{"formula": "PtCu3", "sg": "Pm-3m", "case": "+2% uniaxial strain along [110]", "xc": "PET-OMAD-S (machine-learned potential)", "lowest Γ-point phonon frequency excluding acoustic modes (imaginary reported as negative) [1/cm]": 127.0}
{"formula": "Cs2HfBr6", "sg": "No. 164", "xc": "r2SCAN", "static relative permittivity": 7.3}